Calculated properties

Mo₂Cr₃Fe (R3̄m) | r2SCAN | bulk modulus 247 GPa
LaMg4Pt2 (P42/mnm) | r2SCAN | permittivity at 633 nm (ε1) -8.2 | permittivity at 633 nm (ε2) 18